DFT results

When Sn3Bi12S19Cl2 (Cm) (middle pair) is calculated with r2SCAN+rVV10, the shortest Cl–Cl distance is 4.085 Å.